Computed values

ordered ZnS0.6Se0.4 [R3m], under an applied pressure of 3 GPa; PBEsol+D3(BJ); average volume per atom: 19 Å³ per atom
AlFeNiRu [F-43m], under uniaxial strain of +0.8% in the [111] direction; PBE; average DOS within approximately ±0.2 eV of the Fermi level: 0.806 states/eV per atom; mean Fermi velocity ⟨v_F⟩: 2.367 10⁵ m/s; electron spin polarization in an energy window around E_F: -63.85 %; largest local magnetic moment (spin contribution): 2.926 μB; strain energy per atom: 0.683 meV atom⁻¹; tension-positive uniaxial stress: 2.296 GPa
MgN2Si [P-6m2]; PBE; crystallographic density D_x: 3.328 g/cc; mean nearest-neighbour distance: 1.968 Å; unit-cell parameter a: 3.408 Å; c lattice constant: 3.988 Å; ⟨d⟩ from the Si site to its 5 NNs: 1.978 Å [expt.: MgN2Si (Pna21): density = 3140 kg/m³ (ceramic, 300 K)]
GaInO6Y2 [R3]; LDA; calculated smallest valence-to-conduction band gap at the same k-point: 3.128 eV